Calculated properties

[r2SCAN+rVV10] freestanding (111)-oriented monoclinic HfO2 (P21/c) thin film with a thickness of 5 cation layers, with 1 HF taken up on each face per 49 Å² cell (remark: not checked against measurements): specific surface energy (mean of both faces, relative to the crystal and free HF at 0 K) = 0.93 J/m², relative energy ΔE taking the bulk m-phase (P21/c) and isolated HF at 0 K as zero = 282.9 meV per cation, average adsorption energy E_ads per HF molecule, referenced to the clean slab (negative if favourable) = -2.417 eV
[ωB97X-D3(BJ)] H + GeH4 → H2 + GeH3 (abstraction, gas phase): entropy of reaction at 298 K and 1 bar = 28.5 J/(mol K), reaction zero-point energy change ΔE_ZPE = 1.0 kJ mol⁻¹
[r2SCAN+rVV10] Si(110):H with one Si–H bond per top-layer atom, reaction B2H6 → B2H5* + H* (opening one of the surface's Si-Si bonds), 1.25 nm² cell: B–Si separation at the saddle point for the bond that forms = 2.31 angstrom, H–Si separation at the saddle point for the bond that forms = 2.53 angstrom, dTS(B–H) of the bond cleaved in the reaction = 1.32 angstrom, Si-Si distance at the transition state, for a bond that the reaction breaks = 3.49 angstrom, lower limit of the transition-state imaginary frequency = 354 1/cm
[B2GP-PLYP-D3(BJ)//ωB97X-D3(BJ)] gas-phase dissociation SnF4(PMe3) → SnF3(PMe3) + F (remark: not checked against measurements): bond dissociation energy (BDE) at 0 K = 4.87 eV
[rev-vdW-DF2] cyclic C(CH2CH3)(O)CHCHCHCH adsorbed on the Ru(10-15) surface: total net Bader charge summed over the adsorbate atoms = -0.82 e, work function shift on adsorption at 1 adsorbate per 1.35 nm² = -0.58 eV, ω_max of the adsorbate (harmonic) = 3106 1/cm
[r2SCAN+rVV10//rev-vdW-DF2] Al(C2H5)2Br adsorbate on the Al/Sc-terminated Al3Sc(111) facet (remark: the same calculation in rev-vdW-DF2 missed its lab check on binding energies; some starts fell apart, so it may be short-lived): adsorption Gibbs free energy ΔG_ads(T, p) at T = 200 °C and p = 10 Pa, harmonic approximation = -0.46 eV, adsorption Gibbs free energy ΔG_ads(T, p) at T = 300 °C and p = 10 Pa, harmonic approximation = -0.19 eV, adsorption Gibbs free energy ΔG_ads(T, p) at T = 400 °C and p = 10 Pa, harmonic approximation = 0.08 eV
[HSE06 on r2SCAN geometries] InGaZnO4 (R3m) with Hf on 11.1% of the Ga sites (1.4×10²¹ cm⁻³), crystal with Ga and Zn in separate layers, periodic array of neutral dopants, at the undoped r2SCAN lattice, no spin-orbit coupling (remark: not checked against measurements): M_rms·V_cell for dopant scattering of electrons (q = 0.73 Å⁻¹, states 1.51 eV from Ec) = 42 eV Å³
[r2SCAN on r2SCAN+rVV10 geometries] bare RuAl(110), Ru atom (in C14H17Ru; bonded to 8 C, and to 2 Al and Ru of the surface) of reacted Ru(EtCp)2 (split into C14H17Ru (on Al and Ru) and H (on Ru)), coverage 1.00 per nm² (remark: other products may be lower): ground-state QTAIM charge of Ru = 0.15 e, Bader charge on Ru in the core-hole state, including the charge of the hole = -0.09 e, gain in QTAIM electron population of the adsorbate due to the core hole (exaggerates the charge transfer) = 0.91
[HSE06 (relaxed in HSE06)] N_O defect in a-In-Ga-Zn-O with a cation ratio of In:Ga:Zn = 1:4:1, at an O site originally bonded to Ga at 1.82 Å, Ga at 1.83 Å, Zn at 2.02 Å, Fermi level at the conduction band minimum, against ½N2 and ½O2 (remark: a learned potential made the glass; not checked against measurements, and a related check on crystals missed; one site in one model; includes a lasting rearrangement of the glass): E_form, charge state +1 = 5.60 eV
[unimolecular rate theory on ωB97M-V//PBE0-D3(BJ)] gaseous tmeda, 10 Pa in 100 Pa of N2, tmeda: tetramethylethylenediamine (remark: this method missed its lab check on main-group rates): log10 of the upper limit to the total single-step unimolecular decomposition rate in s⁻¹ at 100 °C = -20.4, log10 of the upper limit to the total single-step unimolecular decomposition rate in s⁻¹ at 200 °C = -11.6, log10 of the upper limit to the total single-step unimolecular decomposition rate in s⁻¹ at 300 °C = -5.9, log10 of the upper limit to the total single-step unimolecular decomposition rate in s⁻¹ at 400 °C = -1.8, lower bound on the temperature at which the total one-step unimolecular decomposition rate reaches 0.01 s⁻¹ = 395 °C
[r2SCAN with semicore states] amorphous In-Ga-Zn oxide (In:Ga:Zn = 2:1:1), O atom (bonded to 2 In, 1 Ga and 1 Zn at 1.88 to 2.21 Å), defect-free, quenched sample 4 (remark: such values missed their lab check; a learned potential made the glass): ¹⁷O quadrupole coupling C_Q (eQV_zz/h) = 3.11 MHz
[r2SCAN ΔSCF on HSE06 geometries] all-amorphous SiO2-on-InGaZnO4 stack, O atom (bonded to 1 Zn at 1.95 Å and 2 In at 2.01 to 2.08 Å; 5.7 Å into the amorphous InGaZnO4 from the interface) in a stack (remark: atoms' shifts narrowly missed their lab check; one small model of the interface): ΔEB(O 1s) referenced to the average line position inside the a-InGaZnO4 layer = -0.33 eV
[HSE06 on r2SCAN geometries] amorphous Ga2O3, H atom (neighbours Ga at 1.65 Å (which has 5 O), Ga at 1.81 Å (3 O); nearest O at 2.45 and 2.54 Å) at an O vacancy holding one H (charge 0; as H on metal; the missing O was bonded to 3 Ga; nearest metals Ga at 1.7 Å, Ga at 1.8 Å, Ga at 1.9 Å, Ga at 3.3 Å and Ga at 3.3 Å) (remark: not checked against measurements; a learned potential made the glass; this form is never the stable one in HSE06): ¹H a_iso = 93 MHz, smallest-magnitude principal value of the ¹H hyperfine tensor = 84.0 MHz, middle eigenvalue of the ¹H hyperfine matrix (ordered by magnitude) = 88.0 MHz, principal ¹H hyperfine coupling constant of greatest magnitude = 107 MHz
[r2SCAN on HSE06 geometries] α-quartz SiO2 [P3221], N on O's site, charge +1, spin 1, about C1 symmetry, nucleus: N with 2 Si at 1.80 to 1.81 Å, part of the defect and with the most spin (remark: HSE06, which gave the structure, may spread the hole too far; in a test radical the isotropic part was over 25% off the all-electron value): ¹⁴N isotropic hyperfine coupling constant = 51.4 MHz, ¹⁴N anisotropic hyperfine constant b (A∥ = a + 2b) = -21.3 MHz
[rev-vdW-DF2] reaction Ti(N(CH3)2)2(Cp)* → Ti(N(CH3)2)(Cp)* + N(CH3)2* on Al-terminated γ-TiAl(110) (remark: this method missed its lab check; the program warned about an electronic state): activation energy from the adsorbed reactant = 0.60 eV
[RPBE//rev-vdW-DF2] surface reaction SiH2N(C(CH3)(NCH3))(CH3)(ads) → Me-amd(ads) + SiH2(ads) on NiSi2(111) (Si termination), Me-amd: N,N'-dimethylacetamidinate (remark: not checked against measurements): ΔEr (each adsorbed species calculated separately) = -0.04 eV